- amorphous In-Ga-Zn oxide (In:Ga:Zn = 3:2:1), O atom (bonded to 2 In and 1 Zn at 1.92 to 2.12 Å), defect-free, quenched sample 3: LAK on r2SCAN geometries (remark: such values missed their lab check; a learned potential made the glass) C_Q (e²qQ/h) of ¹⁷O 3.16 MHz
- Ga2O3 (amorphous), O atom (bonded to 3 Ga; 2.64 Å from the defect) at an O vacancy (charge 0; the missing O was bonded to 3 Ga; nearest metals Ga at 1.5 Å, Ga at 1.6 Å, Ga at 2.1 Å, Ga at 3.2 Å and Ga at 3.4 Å): r2SCAN meta-GGA (remark: such values missed their lab check; a learned potential made the glass) C_Q (e²qQ/h) of ¹⁷O 7.10 MHz, quadrupolar asymmetry 0.14